First-principles data

ordered MnNiSe0.5S0.5Te (P3m1), 1/1 SL / revTPSS (remark: doubtful: it includes the strain energy of another functional's geometry) / formation energy -0.23 eV per atom
wurtzite aluminium arsenide (P63mc) / PBE / density 3.587 g/cm³ / mean distance to the nearest neighbour 2.481 Å / lattice constant a 4.047 Å / lattice constant c 6.651 Å / mean distance from As to its 4 nearest neighbours 2.484 Å; vs experiment: AlAs (phase not stated): density 3760 kg/m³ (4 K)
WSeTe, sheet, two layers, turned 180°, Te over W / HSE06@PBE / computed band gap 1.31 eV
Pt2NiPdGe2Si2 (Pm), 2/2 SL / PBEsol / formation energy -0.57 eV per atom
lanthanum scandium aluminum oxide (LaScAl2O6) (P4/mmm), 1/1 SL / PBEsol / formation energy -3.21 eV per atom
GeNbCSn (P3m1) / PET-MAD-S 1.6 (machine-learned potential) (remark: doubtful: it relaxed to a cell whose proportions differ from the given one's by over 8%) / bulk modulus 88 GPa
indium(II) sulfide (InS), ultrathin sheet / LDA / electron affinity 4.89 eV
Pt-Bi-Sn compound Pt2BiSn (P-6m2) / PET-OMAD-S (machine-learned potential) / formation energy -0.40 eV per atom